Calculations on an ordered Mg$_{0.5}$Cd$_{0.5}$Te(100) slab (No. 31) (slab thickness = 11.4 Å) with HISS yield a valence band maximum below the vacuum level of 6.39 eV. With DFT-LDA, we obtain for a 2D form of 4H-AgI (No. 186) (3 monolayers) a valence band maximum below the vacuum level of 5.84 eV. Calculations on a rocksalt RaO(110) slab (slab thickness = 16.0 Å) with N12-SX yield a valence band maximum below the vacuum level of 2.92 eV. Calculations on a 2D form of CdI2-type CaI$_2$ (No. 164) (1 ML) with HSE12 yield a valence band maximum below the vacuum level of 7.65 eV. With hybrid DFT (HSE06), we obtain for a sheet of Mo2VSe5Te (remark: doubtful) a valence band maximum below the vacuum level of 5.82 eV. With DFT (PBEsol), we obtain for a sphalerite-type CdSe(110) slab (slab thickness = 4.3 Å) a valence band maximum below the vacuum level of 5.71 eV. As measured, CdSe (wurtzite, P63mc) has an ionisation energy of 6.62 eV ((110) face, photothreshold). Calculations on the (100) surface of Sr2NiO3Cl (P4/nmm) (7.6 Å film) with hybrid DFT (HSE06) yield a valence band maximum below the vacuum level of 5.81 eV. With DFT (r2SCAN), we obtain for an ordered GaAs$_{0.6}$Sb$_{0.4}$(100) slab (No. 119) (slab thickness = 4.1 Å) a valence band maximum below the vacuum level of 5.05 eV. With DFT (PBEsol), we obtain for a (001)-cut slab of ZrS$_2$ (thickness ~13 Å, O replacing the outermost S atoms) a valence band maximum below the vacuum level of 5.28 eV. Calculations on a 2D form of GeI$_2$ (No. 164) (2 monolayers) with TASK yield a valence band maximum below the vacuum level of 5.98 eV. Calculations on a CaMgSb$_2$(100) slab (No. 59) (slab thickness = 8.7 Å) with r2SCAN+D3(BJ) yield a valence band maximum below the vacuum level of 3.86 eV. With hybrid DFT (HSE06), we obtain for the (001) surface of Cu2ZrSSeTe (C2/m) (14.0 Å film) a valence band maximum below the vacuum level of 4.62 eV.